{"formula": "TiN", "sg": "Fm-3m", "case": "cleavage through a sheet of Cu on Ti sites in the (100) plane, 2.79 Cu per nm² or 1 per 4 primitive cells of the plane, neutral cell, cut between atomic planes 2.12 Å apart, with Ti and N outermost on both sides, with Cu on the relaxed surface after cleaving", "xc": "r2SCAN meta-GGA", "Bader charge on Cu [e]": 0.73, "closest Cu-N contact [Å]": 2.052, "z(Cu) − z(topmost host atom) [Å]": 0.18}
{"formula": "clean (111) surface of Cu2O", "case": "surface Cu atom (bonded to O and H, and to C of the adsorbate; 0.7 Å below the adsorbate-free surface's top heavy atom) beside reacted SiH2(NHtBu)2 (split into C8H21N2Si (on Cu and O) and OH (with O from the slab, with no bond to the surface)), adsorbate coverage of 0.81 per nm²", "xc": "r²SCAN on r²SCAN+rVV10 geometries", "remark": "another termination may be more stable; the surface is metastable, as it has a lower form; includes a rearrangement of the slab; other products may be lower", "Bader atomic charge q(Cu) in the electronic ground state [e]": 0.49, "Bader charge on core-ionised Cu, counting the hole's positive charge [e]": 0.99}
{"formula": "bare Cu(100)", "case": "surface Cu atom (bonded to 8 Cu, and to O of the adsorbate; 0.1 Å above the adsorbate-free surface's top heavy atom; one of 4 alike) beside intact adsorbed OH, coverage 0.99 per nm²", "xc": "r²SCAN on r²SCAN+rVV10 geometries", "Bader atomic charge q(Cu) in the electronic ground state [e]": 0.16, "Bader charge on core-ionised Cu, counting the hole's positive charge [e]": 0.63}
{"formula": "alpha-alumina", "sg": "#167", "case": "N at the O position paired with an interstitial Cu atom, charge 0, atom: Cu with 1 N at 1.92 Å, 5 O at 2.04 to 2.18 Å and 2 Al at 2.16 to 2.20 Å, part of the defect", "xc": "r2SCAN meta-GGA", "ground-state q_Bader(Cu) [e]": 0.48}